Computed values

ordered Ba0.5Sr0.5Ag2As2 (I41/amd, #141) was studied in AM05 (remark: doubtful: it includes the strain energy of another functional's geometry), where its enthalpy of mixing ΔH_mix from the I4/mmm end members BaAg2As2 and SrAg2As2 equals 4.562 meV/atom.

ordered Ba0.25Sr0.75Ag2As2 (I4/mmm, #139) was studied in DFT-r2SCAN (remark: doubtful: it includes the strain energy of another functional's geometry), where its enthalpy of mixing ΔH_mix from the I4/mmm end members BaAg2As2 and SrAg2As2 equals 3.665 meV/atom.